DFT results

We ran PET-MAD, on structures that it relaxed and DFT didn't on a Pt2AuIn4(0001) slab (space group R-3m, #166) (remark: on (0001), next to In and Pt) and found that its activation energy for dissociative chemisorption of H2(g) (ML potential energies and geometries) is 0.733 eV, its transition-state energy ETS for dissociative adsorption of H2 (ML force field for both relaxation and energies) is 0.73 eV and its co-adsorption energy of neighbouring H2 fragments from a machine-learning interatomic potential at its own optimised geometries is 0.04 eV.